At the SevenNet-l3i5 (machine-learned potential) level, monoclinic intermetallic WNi₂Pt₄Cu₅ (Cm) (remark: doubtful: it relaxed to a cell whose proportions differ from the given one's by over 8%) shows an E_f of -0.17 eV/atom.